| compound | case | functional | remark | defect charge q stable over the whole In₀.₅Ga₀.₅As bandgap [e] |
|---|---|---|---|---|
| Al₂O₃/In₀.₅Ga₀.₅As(110) interface with a nearby arsenic vacancy | depth 7.1 Å into In₀.₅Ga₀.₅As from interface 1 (top In₀.₅Ga₀.₅As(110)/Al₂O₃ interface), bonded to 2 Ga and 2 In | DFT-HSE06 | one site in one model; shallow levels aren't counted | 1 |